CoPt<sub>3</sub> in R-3m, no. 166 | PBEsol+DMFT | long-time d-shell moment in the paramagnet (maximum over sites) 1.477 Bohr magnetons | largest unscreened (instantaneous) d-shell local moment 1.868 Bohr magnetons | quasiparticle mass enhancement 2.493
Hf<sub>2</sub>TiSe<sub>4</sub>Te<sub>2</sub> in P3m1, no. 156 | PBEsol+DMFT | long-time d-shell moment in the paramagnet (maximum over sites) 0.095 Bohr magnetons | largest unscreened (instantaneous) d-shell local moment 1.497 Bohr magnetons | quasiparticle mass enhancement 1.095
D03 Fe<sub>3</sub>Ge | PBEsol+DMFT | long-time d-shell moment in the paramagnet (maximum over sites) 2.402 Bohr magnetons | largest unscreened (instantaneous) d-shell local moment 2.645 Bohr magnetons
MgVGe in P4/nmm, no. 129 | PBEsol+DMFT | long-time d-shell moment in the paramagnet (maximum over sites) 0.332 Bohr magnetons | largest unscreened (instantaneous) d-shell local moment 1.931 Bohr magnetons | quasiparticle mass enhancement 1.382
FeSb<sub>2</sub> in Pnnm, no. 58 | PBEsol+DMFT | long-time d-shell moment in the paramagnet (maximum over sites) 0.735 Bohr magnetons | largest unscreened (instantaneous) d-shell local moment 1.783 Bohr magnetons | quasiparticle mass enhancement 1.954
MnZnSn<sub>2</sub>O<sub>6</sub> in R3, no. 146 | PBEsol+DMFT | long-time d-shell moment in the paramagnet (maximum over sites) 4.857 Bohr magnetons | largest unscreened (instantaneous) d-shell local moment 4.872 Bohr magnetons
NbTa2Mo in F-43m | PBEsol+DMFT | long-time d-shell moment in the paramagnet (maximum over sites) 0.107 Bohr magnetons | largest unscreened (instantaneous) d-shell local moment 1.756 Bohr magnetons | quasiparticle mass enhancement 1.048
CaNi<sub>3</sub>Al<sub>2</sub> in P6/mmm, no. 191 | PBEsol+DMFT | long-time d-shell moment in the paramagnet (maximum over sites) 0.029 Bohr magnetons | largest unscreened (instantaneous) d-shell local moment 0.942 Bohr magnetons | quasiparticle mass enhancement 1.168
Mn<sub>5</sub>Pt in Cmmm, no. 65 | PBEsol+DMFT | long-time d-shell moment in the paramagnet (maximum over sites) 1.812 Bohr magnetons | largest unscreened (instantaneous) d-shell local moment 2.651 Bohr magnetons | quasiparticle mass enhancement 3.295
YScZnNi in F-43m | PBEsol+DMFT | long-time d-shell moment in the paramagnet (maximum over sites) 0.078 Bohr magnetons | largest unscreened (instantaneous) d-shell local moment 1.025 Bohr magnetons | quasiparticle mass enhancement 1.128
L12 Ni<sub>3</sub>Pd | PBEsol+DMFT | long-time d-shell moment in the paramagnet (maximum over sites) 0.454 Bohr magnetons | largest unscreened (instantaneous) d-shell local moment 1.046 Bohr magnetons | quasiparticle mass enhancement 2.741
SrPdF<sub>6</sub> in Fm-3m, no. 225, +1% (001) biaxial strain | PBEsol+DMFT | long-time d-shell moment in the paramagnet (maximum over sites) 0.035 Bohr magnetons | largest unscreened (instantaneous) d-shell local moment 0.996 Bohr magnetons
Sr<sub>2</sub>TiRuO<sub>6</sub> in I4/m, no. 87, under an applied pressure of 10 GPa | PBEsol+DMFT | long-time d-shell moment in the paramagnet (maximum over sites) 1.493 Bohr magnetons | largest unscreened (instantaneous) d-shell local moment 1.956 Bohr magnetons
Hf<sub>2</sub>Nb<sub>3</sub>Pt in R-3m, no. 166 | PBEsol+DMFT | long-time d-shell moment in the paramagnet (maximum over sites) 0.094 Bohr magnetons | largest unscreened (instantaneous) d-shell local moment 1.739 Bohr magnetons | quasiparticle mass enhancement 1.068
ScHfRuCo in F-43m, no. 216 | PBEsol+DMFT | long-time d-shell moment in the paramagnet (maximum over sites) 0.240 Bohr magnetons | largest unscreened (instantaneous) d-shell local moment 1.442 Bohr magnetons | quasiparticle mass enhancement 1.379
Hf<sub>2</sub>Ti<sub>3</sub>ZrN<sub>6</sub> in P-3m1, no. 164 | PBEsol+DMFT | long-time d-shell moment in the paramagnet (maximum over sites) 0.135 Bohr magnetons | largest unscreened (instantaneous) d-shell local moment 1.452 Bohr magnetons | quasiparticle mass enhancement 1.151
rutile MoO2 in P42/mnm, +3.6% shear strain between [110] and [001] | PBEsol+DMFT | long-time d-shell moment in the paramagnet (maximum over sites) 1.674 Bohr magnetons | largest unscreened (instantaneous) d-shell local moment 2.154 Bohr magnetons
MnCo2Pd in P4mm | PBEsol+DMFT | long-time d-shell moment in the paramagnet (maximum over sites) 3.587 Bohr magnetons | largest unscreened (instantaneous) d-shell local moment 3.739 Bohr magnetons
TiIrAgAl<sub>6</sub> in P4mm, no. 99 | PBEsol+DMFT | long-time d-shell moment in the paramagnet (maximum over sites) 0.180 Bohr magnetons | largest unscreened (instantaneous) d-shell local moment 1.692 Bohr magnetons | quasiparticle mass enhancement 1.082
VAg in P4/nmm, no. 129, under an applied pressure of 16 GPa | PBEsol+DMFT | long-time d-shell moment in the paramagnet (maximum over sites) 0.449 Bohr magnetons | largest unscreened (instantaneous) d-shell local moment 1.966 Bohr magnetons | quasiparticle mass enhancement 1.412
NbPt<sub>2</sub>S<sub>6</sub> in C2/m, no. 12 | PBEsol+DMFT | long-time d-shell moment in the paramagnet (maximum over sites) 0.450 Bohr magnetons | largest unscreened (instantaneous) d-shell local moment 1.686 Bohr magnetons | quasiparticle mass enhancement 1.269
Er<sub>2</sub>Ni<sub>2</sub>Sn in Immm, no. 71 | PBEsol+DMFT (remark: not the ground state) | long-time d-shell moment in the paramagnet (maximum over sites) 0.044 Bohr magnetons | largest unscreened (instantaneous) d-shell local moment 0.990 Bohr magnetons | quasiparticle mass enhancement 1.141
RuPt in P4/mmm, no. 123, fixed CoPt cell | PBEsol+DMFT | long-time d-shell moment in the paramagnet (maximum over sites) 0.175 Bohr magnetons | largest unscreened (instantaneous) d-shell local moment 1.575 Bohr magnetons | quasiparticle mass enhancement 1.154
MnMo<sub>3</sub>S<sub>8</sub> in R-3m, no. 166 | PBEsol+DMFT | long-time d-shell moment in the paramagnet (maximum over sites) 2.614 Bohr magnetons | largest unscreened (instantaneous) d-shell local moment 3.001 Bohr magnetons